Within DFT (r2SCAN), Al on the Ta site at the (11$\bar{2}$2) twin boundary in WC-type TaN (Γ = 1/0.84 atoms/nm²) (remark: not checked against measurements; the solute relaxes over 1 Å off that site) is found to have a minimum segregation energy over all sites, relative to a substitutional site in bulk TaN (negative if bound) of -1.72 eV.